Calculations on the (11-20) surface of NiCuIn (P3m1) (4.2 Å film) with LDA yield a mean distance to the nearest neighbour of 2.493 Å, a distance between the film's outermost nuclei of 2.803 Å and a shortest distance between two atoms of 2.407 Å.
With rev-vdW-DF2, we obtain for a sheet of BP (P-6m2) (2 layers) a mean distance to the nearest neighbour of 1.854 Å, a height between the outermost atoms of 3.656 Å and a mean spacing of the layers of 3.643 Å.
With PBEsol, we obtain for the (100) facet of tetragonal ordered PbS0.5Se0.5 (P4/nmm, No. 129) (thickness t = 4.3 Å) a mean distance to the nearest neighbour of 2.753 Å, a distance between the film's outermost nuclei of 2.156 Å and a shortest distance between two atoms of 2.703 Å.
Calculations on the (11-20) facet of trigonal ordered AlAs0.5P0.5 (P3m1, No. 156) (thickness t = 7.8 Å) with LDA yield a mean distance to the nearest neighbour of 2.353 Å, a distance between the film's outermost nuclei of 6.464 Å and a shortest distance between two atoms of 2.290 Å.